DFT results

rhombohedral Ba$_3$Pd$_7$Al$_2$ (space group R$\bar{3}$m) was studied in r2SCAN, where its nearest-neighbour Pd–Al distance equals 2.51 angstrom, its distance between nearest palladium atoms equals 2.84 angstrom, its nearest-neighbour Ba–Al distance equals 3.34 angstrom and its nearest-neighbour Ba–Pd distance equals 3.36 angstrom.